According to ωB97M-V//ωB97X-D3(BJ), the gas-phase dissociation Ti(SiMe3)(OMe)3⁻ → Ti(OMe)3 + SiMe3⁻ (remark: not checked against measurements) has a ΔE_diss(0 K) of 1.80 eV.

At the ωB97M-V//ωB97X-D3(BJ) level, the gas-phase dissociation Sc(NEtMe)2(OH)⁺ (rearranged) → Sc(NEtMe)(OH)⁺ + NEtMe (remark: not checked against measurements) shows a ΔE_diss(0 K) of 2.12 eV.

According to ωB97M-V//ωB97X-D3(BJ), the gas-phase dissociation YCl2(NHtBu)⁺ (rearranged) → YCl(NHtBu) + Cl⁺ (remark: not checked against measurements) has a ΔE_diss(0 K) of 10.43 eV.

At the ωB97M-V//ωB97X-D3(BJ) level, the gas-phase dissociation PH2(hmds)⁺ → PH2⁺ + hmds (hmds: bis(trimethylsilyl)amido) (remark: not checked against measurements) shows a ΔE_diss(0 K) of 5.57 eV.

According to ωB97M-V//ωB97X-D3(BJ), the gas-phase dissociation HfH(NMe2)2⁺ → HfH(NMe2) + NMe2⁺ (rearranged) (remark: not checked against measurements; the spin-orbit correction may lower a closed shell slightly too much) has a ΔE_diss(0 K) of 3.98 eV.

According to ωB97M-V//ωB97X-D3(BJ), the gas-phase dissociation Zr(NMe2)3(OSiH3)⁻ → Zr(NMe2)2(OSiH3)⁻ + NMe2 (remark: not checked against measurements; the ion is at best metastable) has a ΔE_diss(0 K) of 3.17 eV.

According to ωB97M-V//ωB97X-D3(BJ), the gas-phase dissociation WOF4(NHMe2)⁻ → WF4(NHMe2)⁻ (as loosely held pieces) + O (remark: not checked against measurements) has a ΔE_diss(0 K) of 7.64 eV.

According to ωB97M-V//ωB97X-D3(BJ), the gas-phase dissociation W(CO)4(PMe3)⁻ → W(CO)4⁻ + PMe3 (remark: not checked against measurements) has a ΔE_diss(0 K) of 1.82 eV.

According to ωB97M-V//ωB97X-D3(BJ), the gas-phase dissociation AlCl2(hmds)⁻ → AlCl2 + hmds⁻ (hmds: bis(trimethylsilyl)amido) (remark: not checked against measurements) has a ΔE_diss(0 K) of 3.05 eV.

According to ωB97M-V//ωB97X-D3(BJ), the gas-phase dissociation SbMe2(OiPr)⁺ → SbMe2⁺ + OiPr (remark: not checked against measurements) has a ΔE_diss(0 K) of 2.48 eV.

At the ωB97M-V//ωB97X-D3(BJ) level, the gas-phase dissociation MgCp(OtBu)⁺ → Mg(OtBu) + Cp⁺ (remark: not checked against measurements) shows a ΔE_diss(0 K) of 3.54 eV.

According to ωB97M-V//ωB97X-D3(BJ), the gas-phase dissociation Hf(NMe2)3(O2CH)⁻ → Hf(NMe2)3⁻ + O2CH (remark: not checked against measurements; the ion is at best metastable) has a ΔE_diss(0 K) of 5.79 eV.

According to ωB97M-V//ωB97X-D3(BJ), the gas-phase dissociation SbH(NEtMe)2⁻ → Sb(NEtMe)2⁻ + H (remark: not checked against measurements; the ion is at best metastable) has a ΔE_diss(0 K) of 1.57 eV.

At the ωB97M-V//ωB97X-D3(BJ) level, the gas-phase dissociation AsCl2(hmds)⁺ → AsCl2⁺ + hmds (hmds: bis(trimethylsilyl)amido) (remark: not checked against measurements) shows a ΔE_diss(0 K) of 3.22 eV.

According to ωB97M-V//ωB97X-D3(BJ), the gas-phase dissociation GaMe3(thf)⁻ (in loosely held pieces) → GaMe3⁻ + THF (thf: tetrahydrofuran) (remark: not checked against measurements; the ion is at best metastable; a dipole-bound anion wouldn't show in this basis) has a ΔE_diss(0 K) of 0.26 eV.

At the ωB97M-V//ωB97X-D3(BJ) level, gas-phase NiPr2 elimination from ZrCl3(NiPr2)⁻ yielding ZrCl3⁻ (remark: not checked against measurements; a ground state's spin is unsure) shows a ΔE_diss(0 K) of 3.60 eV.